DFT results

SrO2 [Immm]
functional: r²SCAN
clamped-ion permittivity ε∞ computed with the r2SCAN functional: 2.97

FeSi-type ruthenium monosilicide [P2_13, #198]
functional: r²SCAN
clamped-ion permittivity ε∞ computed with the r2SCAN functional: 34.17